Calculated properties

ωB97M-V/SMD//B3LYP-D4 with no outer waters gives [In(NH₂OH)₃(H₂O)₃]3+ in water (octahedral, singlet, ligand bound by 3 O on N, protonated at amine N ×3; ligand, in any protonation state: hydroxylamine) a lowest Wiberg bond order from In to the ligand's O on N of 0.40, a highest Wiberg bond order from In to the ligand's O on N of 0.41, a lowest Wiberg bond order from In to water of 0.30 and a highest Wiberg bond order from In to water of 0.31.